When Ni2SnIn (P4/mmm, No. 123) is calculated with LDA+SOC, the density of states within about 0.2 eV of the Fermi level is 0.324 states/eV per atom.